When vacancy-compensated La-doped Pca2₁ ZrO₂, La on 12.5% of cation sites and vacancies on 3.12% of O sites ((001) film, in-plane biaxial strain +2%, a single quasi-random Zr₂₈La₄O₆₂ configuration) is calculated with r2SCAN+rVV10 (remark: not checked against measurements; the polar phase is strongly distorted), the mean static relative permittivity at constant strain is 35.2, the through-thickness static dielectric constant at fixed strain is 44.3, the mean optical dielectric constant is 4.91, the static dielectric constant for E ∥ a (long axis), clamped cell is 24.6, the ε22(0), electronic plus ionic, at fixed strain is 36.7 and the polar-axis (c) static dielectric constant, strain-clamped is 44.3.